Calculated properties

gas-phase reaction W((CH3)3CN)2(N(CH3)2)2 → W((CH3)3CN)2(N(CH3)2) + N(CH3)2
functional: RPBE//PBE0-D3(BJ)
remark: not checked against measurements
ΔH_rxn at 298 K: 291.1 kJ mol⁻¹

amorphous oxide of In and Ga in the atomic ratio 1:1, O atom (bonded to 3 In and 1 Ga; 3.04 Å from the defect) at interstitial H (charge -1; as H on metal; nearest metals In at 1.9 Å, In at 2.3 Å, In at 2.7 Å, In at 3.2 Å and Ga at 3.4 Å)
functional: LAK on r²SCAN geometries
remark: such values missed their lab check; a learned potential made the glass; usually not the lowest form at this charge
¹⁷O quadrupole coupling C_Q (eQV_zz/h): -1.33 MHz